DFT results

- amorphous boron-carbon-hydrogen (30 at.% B, 60 at.% C and 10 at.% H, mass density 1.807 g cm⁻³): r2SCAN+rVV10 (remark: a learned potential made the glass) pressure in the simulation cell -1.1 GPa
- a-Ta0.62Al0.27Ba0.11O2.065: r2SCAN+rVV10 (remark: a learned potential made the glass) specific heat capacity in the harmonic approximation at 500 K 0.398 J/(g K), specific heat capacity in the harmonic approximation at 600 K 0.414 J/(g K)
- a-As27S55.8Si5Te12.2: r2SCAN+D3 (remark: a learned potential made the glass) formation energy per atom -0.120 eV atom⁻¹
- a-O0.6667Hf0.3333, Cd-on-Hf substitution: HSE06 (remark: this method failed its lab check; a learned potential made the glass) σ of ε(0/-1) − E_VBM over sites 0.45 eV, σ of ε(-1/-2) − E_VBM over sites 0.25 eV, σ of ε(0/-2) − E_VBM over sites 0.18 eV
- a-HfZrAlOxNy (Hf:Zr:Al = 46:36:18, O:N = 87:13): r2SCAN+rVV10 (remark: a learned potential made the glass; this method failed its lab check; its conductivities tend to be low) κAF at 300 K 0.862 W m⁻¹ K⁻¹, thermal diffusivity coefficient at 300 K 0.345 mm²/s
- a-Ge26S17Se57: r2SCAN+rVV10 (remark: a learned potential made the glass) mean Born effective charge of germanium 2.44 e, mean Born effective charge of sulfur -1.22 e, mean Born effective charge of selenium -0.73 e
- a-Ta0.6Hf0.4O2.3: r2SCAN+rVV10 (remark: a learned potential made the glass) mass per unit volume 8.36 g/cm3
- a-Si0.71Al0.29O1.855: r2SCAN+rVV10 (remark: a learned potential made the glass) high-frequency relative permittivity (ε∞) 2.25, static dielectric constant κ 4.60
- amorphous Si78B22 oxide: r2SCAN (remark: a learned potential made the glass) dielectric constant κ (static) 3.581
- a-O0.6Sr0.2Ti0.2, C interstitial, arithmetic mean over sites: HSE06 (remark: this method missed its lab check; a learned potential made the glass; only 1 of 6 sites gave a value) -2 → -3 charge transition level above the valence band top, atoms fixed in the relaxed structure of charge state -2 5.67 eV, energy separation from the vertical -2 → -3 level up to the conduction band edge -0.66 eV
- a-Ge12Sb19Se31Te38: r2SCAN+rVV10 (remark: a learned potential made the glass; this method failed its lab check; its conductivities tend to be low) AF thermal conductivity at 100 K 0.130 W m⁻¹ K⁻¹, AF thermal conductivity at 150 K 0.135 W m⁻¹ K⁻¹, AF thermal conductivity at 200 K 0.137 W m⁻¹ K⁻¹, AF thermal conductivity at 250 K 0.138 W m⁻¹ K⁻¹, AF thermal conductivity at 400 K 0.140 W m⁻¹ K⁻¹, AF thermal conductivity at 500 K 0.140 W m⁻¹ K⁻¹
- a-Hf0.54Si0.46O2: r2SCAN (remark: a learned potential made the glass) dielectric constant κ (static) 9.796
- a-Hf0.6Sr0.35Sc0.05O1.625: r2SCAN+rVV10 (remark: a learned potential made the glass) specific heat capacity in the harmonic approximation at 100 K 0.144 J/(g K), specific heat capacity in the harmonic approximation at 150 K 0.207 J/(g K), specific heat capacity in the harmonic approximation at 200 K 0.254 J/(g K), specific heat capacity in the harmonic approximation at 250 K 0.288 J/(g K), specific heat capacity in the harmonic approximation at 300 K 0.312 J/(g K), specific heat capacity in the harmonic approximation at 400 K 0.342 J/(g K)
- a-Si0.62B0.31Al0.07O1.81: r2SCAN+rVV10 (remark: a learned potential made the glass) minimum thermal conductivity at 300 K (Cahill-Pohl model) 1.0 W m⁻¹ K⁻¹, glass-limit thermal conductivity from Cahill's formula for T ≫ ΘD 1.1 W m⁻¹ K⁻¹, longitudinal sound velocity vl 5.41 km/s, shear wave velocity 3.22 km/s
- a-Ge24Sb13Te63: r2SCAN+rVV10 (remark: a learned potential made the glass) mass per unit volume 5.64 g/cm3
- a-O0.6667Zr0.3333, Ga-on-Zr substitution: HSE06 (remark: this method missed its lab check; a learned potential made the glass) standard deviation over sites of the vertical charge transition level above the VBM, charge 0 to -1 0.39 eV, standard deviation over sites of the vertical charge transition level above the VBM, charge -2 to -1 0.47 eV, standard deviation over sites of the vertical charge transition level above the VBM, charge -3 to -2 0.45 eV